First-principles data

The reaction GeCl4(g) → GeCl3* + Cl* (dissociative adsorption) at two neighbouring rebonded atoms at a step's foot (bare Si and bare Si) on otherwise hydrogen-covered silicon (001)-(2×1) surface with SB steps in the rebonded configuration (4.73 nm² cell) was studied in transition-state theory on RPBE//r²SCAN+rVV10 (remark: r2SCAN+rVV10 missed its lab check on barriers; a lower path may exist), where its log10 of the rate of crossing the barrier in s⁻¹ (from the gas at 1 Torr, per free site, 400 °C) equals -2.7, its log10 of the rate of crossing the barrier in s⁻¹ (from the gas at 1 Torr, per free site, 600 °C) equals -1.6, its log10 of the rate of crossing the barrier in s⁻¹ (from the gas at 1 Torr, per free site, 800 °C) equals -0.9 and its log10 of the rate of crossing the barrier in s⁻¹ (from the gas at 1 Torr, per free site, 1000 °C) equals -0.4. The reaction O-Si(nPr)Cl2* + H2O → O-Si(nPr)Cl(OH)* + HCl (co-reactant's ligand exchange; following O-H* + Si(nPr)Cl3 → O-Si(nPr)Cl2* + HCl; the grafted Si is bonded to one O of the surface) on α-cristobalite SiO$_{2}$(101) with 4.9 Q3 silanols (single Si-OH) per nm² (1.63 nm² cell) was studied in transition-state theory on ωB97M-V//r²SCAN+rVV10 with a CCSD(T) cluster correction (remark: r2SCAN+rVV10 missed its lab check on barriers), where its log10 of the rate of crossing the barrier in s⁻¹ (from the gas at 1 Torr, per free site, 100 °C) equals -1.7, its log10 of the rate of crossing the barrier in s⁻¹ (from the gas at 1 Torr, per free site, 200 °C) equals -1.0, its log10 of the rate of crossing the barrier in s⁻¹ (from the gas at 1 Torr, per free site, 300 °C) equals -0.5, its log10 of the rate of crossing the barrier in s⁻¹ (from the gas at 1 Torr, per free site, 400 °C) equals -0.2, its log10 of the rate constant of crossing the barrier in s⁻¹ (from the adsorbed state, 100 °C) equals 2.7 and its log10 of the rate constant of crossing the barrier in s⁻¹ (from the adsorbed state, 200 °C) equals 4.6.